Simulation summary

compound & case & functional & remark & result \\
\hline
amorphous SiO₂ with 4.1 OH/nm² & reaction O-H* + Mn(iPr-amd)2 → O-Mn(iPr-amd)* + HiPr-amd (Mn(iPr-amd)2 = bis(N,N'-diisopropylacetamidinato)manganese) at a full inhibitor layer of (dimethylamino)trimethylsilane (bound by SiMe3(NMe2) + H* → SiC3H9* + C2H7N; 2.8 per nm²), 1.45 nm² cell, gas at 10 Pa & transition-state theory on ωB97M-V//r2SCAN+rVV10 & not checked against measurements; a higher saddle may lie on the way; one patch of a glass that a learned potential made; the slab has a lower form; with estimated vibrations & Arrhenius activation energy for reaction from the adsorbed state (250 °C) 2.78 eV; log k (base 10, k in s⁻¹) for the surface reaction from the adsorbed state at 250 °C -17.5; log10 of the back-reaction rate constant in s⁻¹ at 250 °C 0.0; log10 of the probability of reaction per gas-surface collision at 250 °C -28.2 \\
H/O/TiN(111) with a full O layer on the next-layer N sites and an H:O ratio of 1:3, H sitting on O & reaction Ru(tmm)(CO)3 → Ru(tmm)(CO)2* + CO (Ru(tmm)(CO)3 = tricarbonyl(trimethylenemethane)ruthenium) at a full inhibitor layer of 3-hexyne (bound by hexyne + H* → C6H11*; 3.1 per nm²), less one molecule per cell,, 1.62 nm² cell, gas at 10 Pa & transition-state theory on optB88-vdW//r2SCAN+rVV10 & not checked against measurements; a spectator ligand has slipped on or left its metal; from a constrained structure, not a true saddle; the true top may be higher; with estimated vibrations & lg(r_net / s⁻¹) per site, competing pathways excluded, T = 150 °C -28.7; lg(r_net / s⁻¹) per site, competing pathways excluded, T = 250 °C -23.2; lg(r_net / s⁻¹) per site, competing pathways excluded, T = 350 °C -19.5 \\
Ru(0001) (clean surface) & reaction Ru(tmm)(CO)3 → C7H5O3Ru* + H* (by C-H scission; Ru(tmm)(CO)3 = tricarbonyl(trimethylenemethane)ruthenium) at a full inhibitor layer of benzenethiol (bound by PhSH → C6H5S* + ½ H2; 1.9 per nm²), 1.57 nm² cell, gas at 10 Pa & transition-state theory on rev-vdW-DF2//r2SCAN+rVV10 & not checked against measurements; assumes that the H is carried off; the inhibitors move aside, over an unknown barrier; the top may be a constrained point on the way into the layer; with estimated vibrations & lg(r_net / s⁻¹) per site, competing pathways excluded, T = 150 °C -8.8; lg(r_net / s⁻¹) per site, competing pathways excluded, T = 250 °C -7.4; lg(r_net / s⁻¹) per site, competing pathways excluded, T = 350 °C -6.3 \\
pristine cubic TaN(100), distorted & reaction HfCp(OMe)3 → Hf(C5H5)(OMe)2* + OMe* (HfCp(OMe)3 = (cyclopentadienyl)trimethoxohafnium), 1.54 nm² cell, gas at 10 Pa & transition-state theory on rev-vdW-DF2//r2SCAN+rVV10 & this method missed its lab check on sticking probabilities; a structure isn't fully relaxed; its electronic state is in doubt; the ideal slab's distortion is peculiar to this cell; the product can fall back, so it assumes a further step that takes 1 s; with estimated vibrations & lg(r_net / s⁻¹) per site, competing pathways excluded, T = 150 °C -12.6; lg(r_net / s⁻¹) per site, competing pathways excluded, T = 250 °C -10.3; lg(r_net / s⁻¹) per site, competing pathways excluded, T = 350 °C -8.8; lg(r_net / s⁻¹) per site, competing pathways excluded, T = 450 °C -7.6 \\
bare W(110) & isopropoxodimethylaluminium adsorbed on a full inhibitor layer of aniline (bound by aniline → C6H6N* + ½ H2; 2.7 per nm²), less one molecule per cell,, 1.48 nm² cell & transition-state theory on rev-vdW-DF2//r2SCAN+rVV10 & not checked against measurements; with estimated vibrations & Arrhenius activation energy of molecular desorption at 250 °C 1.79 eV; base-10 logarithm of the rate constant for desorption of the intact molecule in s⁻¹ at 150 °C -1.4; base-10 logarithm of the rate constant for desorption of the intact molecule in s⁻¹ at 250 °C 2.7; base-10 logarithm of the rate constant for desorption of the intact molecule in s⁻¹ at 350 °C 5.4 \\
bare Cu(111) & reaction [C5H4N]* + HfCp2Me2 → Me* + [C5H4N]Hf(C5H5)2Me* (HfCp2Me2 = bis(cyclopentadienyl)dimethylhafnium) at a full inhibitor layer of pyridine (bound by pyridine → C5H4N* + ½ H2; 4.7 per nm²), less one molecule per cell,, 1.48 nm² cell & optB88-vdW//r2SCAN+rVV10 & not checked against measurements; an unconfirmed saddle & apparent barrier (transition state vs. separated reactants) 1.64 eV; surface reaction barrier starting from the adsorbed state 2.53 eV \\
a-MoO₃ surface (4.1 OH nm⁻²) representing the native oxide of molybdenum & reaction C4H12NOSi* + H2O → C4H13NOSi + OH* at a full inhibitor layer of bis(dimethylamino)dimethylsilane (bound by SiMe2(NMe2)2 + H* → SiC4H12N* + C2H7N; 2.0 per nm²), 1.46 nm² cell, gas at 10 Pa & transition-state theory on rev-vdW-DF2//r2SCAN+rVV10 & r2SCAN+rVV10 missed its lab check on layers' densities and losses; from a constrained structure, not a true saddle; one patch of a glass that a learned potential made; with estimated vibrations & log k (base 10, k in s⁻¹) for the surface reaction from the adsorbed state at 250 °C 2.3 \\
amorphous Si3N4 with 4.3 NH2 and 4.3 NH per nm², carrying the product of N-H* + MoCp2H2 → N-MoH2(C5H5)* + CpH & reaction MoH2(C5H5)* + H2 → MoH3* + CpH, 1.16 nm² cell & ωB97M-V//r2SCAN+rVV10 & not checked against measurements; a lower path may exist; includes a rearrangement of the surface; its edge-sharing tetrahedra may be unusually reactive; one patch of a glass that a learned potential made; the slab has a lower form & surface reaction barrier starting from the adsorbed state 0.80 eV \\
amorphous HfO₂ with 6.7 OH/nm² & reaction [C4H9S]* + ZrCl4 → Cl* + [C4H9S]ZrCl3 at a full inhibitor layer of butanethiol (bound by BuSH + OH* → C4H9S* + H2O; 3.3 per nm²), less one molecule per cell,, 1.19 nm² cell, gas at 10 Pa & transition-state theory on ωB97M-V//r2SCAN+rVV10 & not checked against measurements; from a constrained structure, not a true saddle; one patch of a glass that a learned potential made; with estimated vibrations & log k (base 10, k in s⁻¹) for the surface reaction from the adsorbed state at 250 °C 7.6 \\
a-Si₂N₂O with NH₂, OH and NH surface densities of 1.7, 3.4 and 3.4 nm⁻² & reaction N-H* + Hf(OtBu)4 → N-Hf(OtBu)3* + tBuOH (Hf(OtBu)4 = tetrakis(tert-butoxo)hafnium), 1.18 nm² cell, gas at 10 Pa & transition-state theory on HSE06-D3(BJ)//r2SCAN+rVV10 & r2SCAN+rVV10 missed its lab check on sticking probabilities; a lower, reacted state exists; crowded by its periodic images; its edge-sharing tetrahedra may be unusually reactive; one patch of a glass that a learned potential made; the slab has a lower form; with estimated vibrations & lg(r_net / s⁻¹) per site, competing pathways excluded, T = 150 °C 1.7; lg(r_net / s⁻¹) per site, competing pathways excluded, T = 250 °C 0.2; lg(r_net / s⁻¹) per site, competing pathways excluded, T = 350 °C -0.8; lg(r_net / s⁻¹) per site, competing pathways excluded, T = 450 °C -1.5 \\
Mo(110) (clean surface) & reaction Ru(acac)2(CO)2 → Ru(acac)(CO)2* + acac* (Ru(acac)2(CO)2 = bis(acetylacetonato)dicarbonylruthenium), 1.54 nm² cell & rev-vdW-DF2//r2SCAN+rVV10 & r2SCAN+rVV10 missed its lab check on barriers; a higher saddle may lie on the way; a lower path may exist; a structure isn't fully relaxed; an unconfirmed saddle; the adsorbed molecule has a nearly broken bond; the saddle may be that of another motion & surface reaction barrier starting from the adsorbed state 0.05 eV \\